formula  space group  case  method  remark  result
Cd1 Ge1 O4 Pb2  I4mm  -  DFT-LDA  -  directional harmonic mean hole mass ⟨1/mh*⟩⁻¹ 2.107 m0
Al2 As2 Ga2 P1 Sb1  Aem2  -  GGA-PBEsol  -  directional harmonic mean hole mass ⟨1/mh*⟩⁻¹ 0.163 m0; configurational energy (Fmm2 ordering taken as zero) 9.788 meV/atom
Ba1 F3 K1  Pm-3m  -  WC  doubtful  directional harmonic mean hole mass ⟨1/mh*⟩⁻¹ 1.712 m0
Br1 Cl2 K3  P-3m1  -2% (0001) biaxial strain  GGA-PBE  -  directional harmonic mean hole mass ⟨1/mh*⟩⁻¹ 1.468 m0
Ruddlesden–Popper Sr3Ti2O7  -  -  GGA-PBEsol  -  directional harmonic mean hole mass ⟨1/mh*⟩⁻¹ 1.341 m0
Ge4S3Se5  C2  -1% biaxial strain in the (001) plane  DFT-LDA  doubtful  directional harmonic mean hole mass ⟨1/mh*⟩⁻¹ 0.397 m0
Al4 Mg1 O8 Zn1  F-43m  -  GGA-PBEsol  -  directional harmonic mean hole mass ⟨1/mh*⟩⁻¹ 1.074 m0
thortveitite-type Lu2Si2O7  -  -  GGA-PBE  -  directional harmonic mean hole mass ⟨1/mh*⟩⁻¹ 2.801 m0
Ba1 F1 N1 Zn1  P4/nmm  -  revPBE  -  directional harmonic mean hole mass ⟨1/mh*⟩⁻¹ 0.884 m0
Ge3 O8 Si1  P2/m  +2% (100) biaxial strain  DFT-LDA  -  directional harmonic mean hole mass ⟨1/mh*⟩⁻¹ 1.407 m0
Al1 Ga1 In2 O6  P-6m2  under uniaxial strain of +2.4% in the [0001] direction  optB88-vdW  -  directional harmonic mean hole mass ⟨1/mh*⟩⁻¹ 2.005 m0
B1 BaSe  -  external pressure of 1 GPa  PBE+D3(BJ)  -  directional harmonic mean hole mass ⟨1/mh*⟩⁻¹ 0.455 m0
Ba2 La1 Nb1 O6  C2/m  -1.6% (010) biaxial strain  GGA-PBEsol  doubtful  directional harmonic mean hole mass ⟨1/mh*⟩⁻¹ 1.401 m0
C8 Ge1 Si7  P3m1  -  GGA-PBE  -  directional harmonic mean hole mass ⟨1/mh*⟩⁻¹ 0.617 m0
Mg4SnSiO8  P2/m  at 12 GPa  GGA-PBE  -  directional harmonic mean hole mass ⟨1/mh*⟩⁻¹ 1.422 m0
Cl6 Cs1 K1 Sn1  F-43m  uniaxial ε_[001] = -2.4%, ε⊥ = 0  WC  doubtful  directional harmonic mean hole mass ⟨1/mh*⟩⁻¹ 1.755 m0